We ran r²SCAN on Be$_{\mathrm{Al}}$-H$_{\mathrm{i}}$ in cubic aluminium arsenide (q = 0) (remark: such values missed their lab check, which had only other elements; one k-point can split like atoms by about 0.3 eV) and found that its ΔE$_B$(Al 2p) relative to the perfect crystal (initial state, mean of 3 atoms 3.8 Å from the defect centre) is 0.06 eV, its ΔE$_B$(Al 2p) relative to the perfect crystal (initial state, mean of 4 atoms 4.0 Å from the defect centre) is -0.01 eV and its ΔE$_B$(Al 2p) relative to the perfect crystal (initial state, mean of 3 atoms 4.3 Å from the defect centre) is -0.07 eV. We ran r²SCAN on B on Al's site next to S on N's site in wurtzite AlN (space group P63mc) (charge -1) (remark: such values missed their lab check, which had only other elements) and found that its initial-state Al 2p core-level binding energy shift relative to the pristine crystal for an atom 2.8 Å from the defect center is -0.07 eV, its aluminum 2p initial-state chemical shift in binding energy, referenced to the perfect lattice and averaged over the 2 atoms in the lower-valued of 2 distinct sets lying 3.0 Å from the centre of the defect is -0.30 eV, its Al 2p BE(defective) − BE(pristine), initial state only, single atom, higher-valued of 2 kinds of site at 3.0 Å from the defect centre is -0.21 eV, its aluminum 2p initial-state chemical shift in binding energy, referenced to the perfect lattice and averaged over the 2 atoms in the lower-valued of 2 distinct sets lying 3.3 Å from the centre of the defect is -1.04 eV, its Al 2p BE(defective) − BE(pristine), initial state only, 2-atom mean for the higher-valued of 2 kinds of site at 3.3 Å from the defect centre is -0.54 eV and its initial-state Al 2p core-level binding energy shift relative to the pristine crystal for an atom 4.7 Å from the defect center is -0.61 eV. We ran r²SCAN on Ge on Al's site next to Hf on Al's site in alpha-Al2O3 (space group R-3c) (charge 0) (remark: such values missed their lab check, which had only other elements) and found that its ΔE$_B$(Al 2p) relative to the perfect crystal (initial state, mean of 2 atoms 2.9 Å from the defect centre) is -0.01 eV and its ΔE$_B$(Al 2p) relative to the perfect crystal (initial state, mean of 3 atoms 3.1 Å from the defect centre) is -0.23 eV.